formula  system  theory  remark  result
the gas-phase ligand exchange InF3 + Si2H6 → InHF2 + SiH3SiH2F  -  transition-state theory with Eckart tunneling on ωB97M-V//ωB97X-D3(BJ)  not checked against measurements; overstated, as the saddle lies below the reactants  log10 of the per-collision reaction probability at 100 °C in the high-pressure limit -3.0; log10 of the per-collision reaction probability at 200 °C in the high-pressure limit -3.3; log10 of the per-collision reaction probability at 300 °C in the high-pressure limit -3.6; log10 of the per-collision reaction probability at 400 °C in the high-pressure limit -3.7
bare W(110)  reaction SiH3(NiPr2) → SiH2(NiPr2)* + H* (SiH3(NiPr2) = (diisopropylamino)silane), 1.13 nm² cell, gas at 10 Pa  transition-state theory on r²SCAN+rVV10  this method missed its lab check on sticking probabilities; an upper limit; no saddle was found  log10 of the reaction probability per impingement at T = 250 °C 0.0
pristine TiN(100)  reaction Mo(NMe2)4 → C8H23MoN4* + H* (by C-H scission, on the surface's metal atoms; Mo(NMe2)4 = tetrakis(dimethylamido)molybdenum) at a full inhibitor layer of acetic acid (bound by AcOH → C2H3O2* + ½ H2; 5.6 per nm²), 1.78 nm² supercell, gas pressure 10 Pa  transition-state theory on optB88-vdW//r²SCAN+rVV10  not checked against measurements; from a constrained structure, not a true saddle; with estimated vibrations  log10 of the reaction probability per impingement at T = 250 °C -36.1
clean Mo(110) surface  reaction Mo(PhEt)2 → C16H19Mo* + H* (by C-H scission; Mo(PhEt)2 = bis(ethylbenzene)molybdenum) at a full inhibitor layer of butanethiol (bound by BuSH → C4H9S* + ½ H2; 5.9 per nm²), less one molecule per cell,, 1.54 nm² supercell, gas pressure 10 Pa  transition-state theory on rev-vdW-DF2//r²SCAN+rVV10  not checked against measurements; a structure isn't fully relaxed; an unconfirmed saddle; with estimated vibrations  log10 of the reaction probability per impingement at T = 250 °C -17.5